First-principles data

Calculations on the point defect S_O (site 4 of 4) in monoclinic lanthanum bismuth oxide LaBiO4 in P2_1/c (1/16 substitution) with r²SCAN+D4 yield an energy of substitution of 2.30 eV. With r2SCAN, we obtain for Y substituting for Ru in Ru2B3 in P63/mmc (6.25% Y) an a-axis lattice constant of 2.922 angstrom, a length of lattice vector c of 13.05 angstrom, a doped-site bond distance d_avg, averaged over the 7 nearest neighbours of 2.402 angstrom and an atomic volume change ΔΩ/Ω0 of 2.995 %. Calculations on the point defect Cu_Fe in tetragonal FeIr7 intermetallic in I4/mmm (1/4 substitution) with HSE06 yield an electronic DOS in a window of about ±0.4 eV centered on the Fermi energy of 0.576 states/eV per atom, a spin polarization ratio near the Fermi energy of -3.95 %, a total magnetic moment per cell of 4.843 Bohr magnetons and a highest spin moment of any atom of 3.733 Bohr magnetons. Calculations on the (11-20) surface of YPtP in P-6m2 (12.2 Å film) with r2SCAN yield an average distance from each atom to its closest neighbor of 2.543 angstrom, a z_max − z_min of the slab's atomic positions of 10.44 angstrom and a smallest interatomic separation of 2.329 angstrom. Calculations on Ca2BiSb2 in C2/m with PET-OMat-S (machine-learned potential) yield a volume of 30.9 A^3/atom. With PBEsol, we obtain for trigonal Ir2CoAl intermetallic in P3m1 a volume of 13.1 A^3/atom. Calculations on Ca2Rh2SnSiN2 in P21/m with HSE06 yield an enthalpy of formation of -0.79 eV atom⁻¹. With r2SCAN, we obtain for the point defect V_Cr^× in tetragonal lithium chromium fluoride Li2CrF6 in P4_2/mnm (36 atoms/cell) (remark: doubtful: the moment doesn't fit the electron count, so bands are partly filled on this k-mesh) a total magnetic moment per cell of 6.143 Bohr magnetons and a highest spin moment of any atom of 1.682 Bohr magnetons.